Simulation summary

With r2SCAN meta-GGA, we obtain for an Al dopant on a Zn site in Zn2CdMgO4 [Pmm2] (1 in 8) (remark: doubtful) a substitution energy of -3.32 eV.